Calculated properties

amorphous InGaZnO$_{4}$, In atom (neighbours O at 1.98, 2.26, 2.35, 2.39 and 2.51 Å; H at 1.79 Å; nearest metal Ga at 3.10 Å; 1.79 Å from the defect) at an O vacancy holding two H (charge +2; as one H on metal and a hydroxyl; the missing O was bonded to 3 In and 1 Zn; nearest metals In at 2.0 Å, In at 2.3 Å, In at 2.4 Å, Zn at 2.4 Å and Zn at 3.0 Å)
functional: LAK ΔSCF on r2SCAN geometries
remark: not checked against measurements; a learned potential made the glass; without the cell's charged background, about 0.2 eV higher per unit of positive charge
In 3d core-level binding energy shift relative to the In average in the defect-free film: 0.46 eV